Computed values

| formula | case | theory | remark | interatomic distance between bonded Ge atoms [Å] | germanium–silicon bond length [Å] | Ge–C bond length to the adsorbate [Å] |
|---|---|---|---|---|---|---|
| pristine Si0.5Ge0.5(100) with buckled dimers in a p(2×2) arrangement | surface Ge atom (bonded to 2 Ge and Si, and to C of the adsorbate; 0.4 Å below the adsorbate-free surface's top heavy atom) beside reacted InMe3 (split into CH3In (on Ge and Si), CH3 (on Ge) and CH3 (on Si)), coverage 0.82 per nm² | r²SCAN+rVV10 | one random arrangement of the alloy; other products may be lower | 2.46 | 2.46 | 1.97 |